crystal; symmetry; system; method; remark; result
the reaction Sc(CH3NCH2)(N(CH3)2)2* → Sc(N(CH3)2)2* + CH3NCH2* on Al/Sc-terminated Al3Sc(111); -; -; RPBE//rev-vdW-DF2; -; activation barrier from the adsorbed reactant 0.24 eV
Au; Fm-3m, No. 225; free-standing (111) slab, 1.91 nm thick,, 8 ML thick; DFT (r2SCAN); -; density of states at the Fermi level 0.276 states/(eV atom)
HfO2:(Y,F) in the polar Pca2₁ phase, 3.12% cation-site Y and 1.56% anion-site F; -; stress-free, Hf31YO63F SQS supercell, one configuration; r²SCAN+rVV10; -; "effective coordination number of Y 6.9; mean bond length of Y 2.244 Å; effective coordination number of Hf 6.8; mean bond length of Hf 2.132 Å; effective coordination number of O 3.4; mean bond length of O 2.133 Å"
gas-phase reaction Zn(SMe)2 → Zn(SMe) + SMe; -; -; PBE0-D3(BJ); -; "Zn-S distance to the leaving ligand in the reactant 2.143 Å; total Wiberg-Mayer bond order to the leaving ligand 0.57; relaxed force constant of the bond that breaks 217 N/m; Bader charge on the leaving ligand in the reactant -0.42 e; electronic dissociation energy to unrelaxed fragments 326 kJ/mol"
HCOOH* + F* -> HCOO* + HF* on Ru (0001); -; -; optB88-vdW//rev-vdW-DF2; not checked against measurements; reaction energy (each species adsorbed separately) -0.28 eV
the gas-phase oxidative addition Rh(C2H4)2(acac) + SiH4 → RhH(C2H4)2(SiH3)(acac); -; acac: acetylacetonate; ωB97X-D3(BJ); -; "Si-H distance (broken bond, in the product) 2.60 Å; Si-H Mayer bond order (broken bond, in the product) 0.05; Rh-Si distance (new bond in the product) 2.31 Å; Rh-Si Mayer bond order (new bond in the product) 0.93; Rh-H distance (new bond in the product) 1.53 Å; Rh-H Mayer bond order (new bond in the product) 0.85"
the aqueous cleavage of the Ti-O bond of Ti(OH)3-OSi(OH)3 (a cluster model of a silicate of Ti) by water; -; 3 further explicit waters, in pure water, hydrolysis; LC-ωPBE-D3(BJ)/SMD//B3LYP-D4; "this method missed its lab check; includes the metal's uptake of water; the metal may hold too few waters; forms with a further bridge, which can be much lower, were left out"; "Gibbs energy of the reactant complex relative to the separated reactants (25 °C) 3.8 kJ/mol; Gibbs energy of the transition state relative to the separated reactants (Ti-O breaks, 25 °C) 32.6 kJ/mol; Gibbs energy of the product complex relative to the separated reactants (25 °C) 21.8 kJ/mol"
the gas-phase reaction Nb(OEt)5 + NH3 → Nb(NH2)(OEt)4 + EtOH; -; -; ωB97M(2)//PBE0-D3(BJ); not checked against measurements; reaction enthalpy at 298 K 53.3 kJ/mol